Simulation summary

At the GGA-PBEsol level, V(Ni)^0 in B20 nickel monosilicide (32-atom cell, Ni-rich) shows a defect formation enthalpy ΔHf of 1.20 eV.
At the AM05 level, V(Zn)^0 in ilmenite-type zinc metatitanate (40-atom cell, from the pure elements) (remark: doubtful: it includes the strain energy of another functional's geometry) shows a defect formation enthalpy ΔHf of 6.00 eV.
According to PET-OMat-S (machine-learned potential), V(Si)^0 (site 1 of 2) in ordered Hf0.5Zr0.5SiO4 (#119) (36-atom cell, from the pure elements) has a defect formation enthalpy ΔHf of 14.56 eV.
According to SevenNet-0 (machine-learned potential), a neutral P-on-As antisite in Al2PAs (R3m) (under +4.5% of biaxial strain in the (0001) plane ({111} on the underlying cubic axes), 28-atom cell, from the pure elements) has a defect formation enthalpy ΔHf of -0.18 eV.